Calculated properties

r²SCAN+rVV10 gives WCl5 adsorbed on bare InP(110) (coverage 0.68 per nm², intact) a minimum Cl-In distance between adsorbate Cl and surface In of 2.58 angstrom, a minimum W-P distance between adsorbate W and surface P of 2.36 angstrom and a largest W-Cl bond length change, adsorbed minus free molecule of 0.306 angstrom.